DFT results

HSE06 on r2SCAN geometries run on amorphous indium gallium zinc oxide with an atomic ratio of In:Ga:Zn = 5:1:6, O atom (bonded to 3 In and 1 Ga; 3.44 Å from the defect) at interstitial H (charge +1; as a hydroxyl; nearest metals Zn at 2.2 Å, Zn at 2.3 Å, Zn at 2.4 Å, In at 2.8 Å and In at 2.9 Å) (remark: such values missed their lab check; a learned potential made the glass) finished: ¹⁷O quadrupole coupling constant (C_Q) = 3.76 MHz
r2SCAN run on amorphous InGaZnO4, O atom (bonded to 1 In, 1 Ga and 1 Zn; 3.71 Å from the defect) at interstitial H (charge +1; as a hydroxyl; nearest metals Ga at 2.3 Å, Zn at 2.4 Å, Zn at 2.6 Å, In at 2.8 Å and In at 2.8 Å) (remark: such values missed their lab check; a learned potential made the glass; includes a lasting rearrangement of the glass) finished: ¹⁷O quadrupole coupling constant (C_Q) = 5.61 MHz, electric-field-gradient (EFG) asymmetry η = 0.42
HSE06 on r2SCAN geometries run on amorphous In-Ga-Zn oxide (In:Ga:Zn = 1:1:4), O atom (bonded to 4 Zn; to 3 Zn without the defect; 3.00 Å from the defect) at interstitial H (charge -1; as H on metal; nearest metals Ga at 1.5 Å, In at 2.3 Å, Zn at 2.5 Å, Zn at 2.5 Å and Zn at 3.1 Å) (remark: such values missed their lab check; a learned potential made the glass; usually not the lowest form at this charge; includes a lasting rearrangement of the glass) finished: ¹⁷O quadrupole coupling constant (C_Q) = 1.89 MHz
r2SCAN run on amorphous indium gallium zinc oxide with an atomic ratio of In:Ga:Zn = 2:1:1, O atom (bonded to 1 In and 2 Ga; 3.19 Å from the defect) at interstitial H (charge -1; as H on metal; nearest metals Zn at 1.7 Å, Zn at 1.8 Å, In at 2.1 Å, In at 3.1 Å and In at 3.3 Å) (remark: such values missed their lab check; a learned potential made the glass; usually not the lowest form at this charge) finished: ¹⁷O quadrupole coupling constant (C_Q) = 4.98 MHz, electric-field-gradient (EFG) asymmetry η = 0.51
r2SCAN run on amorphous In-Ga oxide (In:Ga = 3:1), O atom (bonded to 2 In and 1 Ga; 2.46 Å from the defect) at interstitial H (charge -1; as H on metal; nearest metals Ga at 1.5 Å, Ga at 3.0 Å, In at 3.0 Å, Ga at 3.1 Å and Ga at 3.2 Å) (remark: such values missed their lab check; a learned potential made the glass; usually not the lowest form at this charge) finished: ¹⁷O quadrupole coupling constant (C_Q) = 5.94 MHz, electric-field-gradient (EFG) asymmetry η = 0.31
r2SCAN run on amorphous Ga-Zn mixed oxide with a molar Ga-to-Zn ratio of 2:1, O atom (of a hydroxyl; neighbours Ga at 1.92 Å (which has 4 O), Zn at 2.01 Å (4 O), Zn at 2.18 Å (4 O); H at 0.985 Å; 0.98 Å from the defect) at interstitial H (charge +1; as a hydroxyl; nearest metals Ga at 2.4 Å, Zn at 2.5 Å, Ga at 2.7 Å, Ga at 2.8 Å and Zn at 2.8 Å) (remark: such values missed their lab check; a learned potential made the glass) finished: ¹⁷O quadrupole coupling constant (C_Q) = -5.15 MHz, electric-field-gradient (EFG) asymmetry η = 0.79
LAK on r2SCAN geometries run on amorphous In-Zn mixed oxide with a molar In-to-Zn ratio of 1:3, O atom (bonded to 3 In and 2 Zn at 2.04 to 2.56 Å), defect-free, melt-quenched sample 4 (remark: such values missed their lab check; a learned potential made the glass) finished: ¹⁷O quadrupole coupling constant (C_Q) = 1.00 MHz
LAK on r2SCAN geometries run on amorphous Ga-Zn mixed oxide with a molar Ga-to-Zn ratio of 5:1, O atom (bonded to 3 Ga and 1 Zn at 1.88 to 2.16 Å), defect-free, melt-quenched sample 1 (remark: such values missed their lab check; a learned potential made the glass) finished: ¹⁷O quadrupole coupling constant (C_Q) = 2.60 MHz
r2SCAN run on amorphous In2O3, O atom (bonded to 3 In; to 4 In without the defect; 1.50 Å from the defect) at an O vacancy (charge +2; the missing O was bonded to 3 In; nearest metals In at 2.1 Å, In at 2.1 Å, In at 2.3 Å, In at 3.5 Å and In at 3.6 Å) (remark: such values missed their lab check; a learned potential made the glass; includes a lasting rearrangement of the glass) finished: ¹⁷O quadrupole coupling constant (C_Q) = 4.77 MHz, electric-field-gradient (EFG) asymmetry η = 0.35
r2SCAN run on amorphous indium gallium zinc oxide with an atomic ratio of In:Ga:Zn = 1:3:2, O atom (bonded to 1 In, 2 Ga and 1 Zn; 2.70 Å from the defect) at an O vacancy holding one H (charge +1; as H on metal; the missing O was bonded to 1 In and 2 Ga; nearest metals Ga at 1.9 Å, Ga at 1.9 Å, In at 2.7 Å, Zn at 3.4 Å and In at 3.5 Å) (remark: such values missed their lab check; a learned potential made the glass) finished: ¹⁷O quadrupole coupling constant (C_Q) = -3.59 MHz, electric-field-gradient (EFG) asymmetry η = 0.78
LAK on r2SCAN geometries run on Ga2O3 with an amorphous structure, O atom (bonded to 3 Ga; 3.47 Å from the defect) at interstitial H (charge +1; as a hydroxyl; nearest metals Ga at 2.4 Å, Ga at 2.5 Å, Ga at 2.5 Å, Ga at 2.7 Å and Ga at 2.8 Å) (remark: such values missed their lab check; a learned potential made the glass) finished: ¹⁷O quadrupole coupling constant (C_Q) = 5.77 MHz
r2SCAN run on amorphous indium gallium zinc oxide with an atomic ratio of In:Ga:Zn = 10:1:1, O atom (bonded to 2 In and 1 Zn; 3.36 Å from the defect) at an O vacancy holding one H (charge -1; as H on metal; the missing O was bonded to 3 In; nearest metals In at 2.1 Å, In at 2.1 Å, In at 3.1 Å, In at 3.6 Å and Ga at 3.7 Å) (remark: such values missed their lab check; a learned potential made the glass; it may ionize in a larger cell; metals trap two of the electrons, and in HSE06 such forms are almost never as stable as charge +1; includes a lasting rearrangement of the glass) finished: ¹⁷O quadrupole coupling constant (C_Q) = 4.67 MHz, electric-field-gradient (EFG) asymmetry η = 0.75
r2SCAN run on amorphous indium gallium zinc oxide with an atomic ratio of In:Ga:Zn = 2:1:3, O atom (bonded to 1 In, 1 Ga and 1 Zn; 2.57 Å from the defect) at interstitial H (charge -1; as H on metal; nearest metals Ga at 1.7 Å, Zn at 2.0 Å, Zn at 2.4 Å, Zn at 2.8 Å and Zn at 3.2 Å) (remark: such values missed their lab check; a learned potential made the glass; usually not the lowest form at this charge) finished: ¹⁷O quadrupole coupling constant (C_Q) = 3.81 MHz, electric-field-gradient (EFG) asymmetry η = 0.78
HSE06 on r2SCAN geometries run on amorphous indium gallium zinc oxide with an atomic ratio of In:Ga:Zn = 3:1:1, O atom (bonded to 3 In; 3.61 Å from the defect) at interstitial H (charge +1; as a hydroxyl; nearest metals In at 2.5 Å, Ga at 2.6 Å, In at 2.7 Å, In at 2.7 Å and In at 2.8 Å) (remark: such values missed their lab check; a learned potential made the glass) finished: ¹⁷O quadrupole coupling constant (C_Q) = 4.90 MHz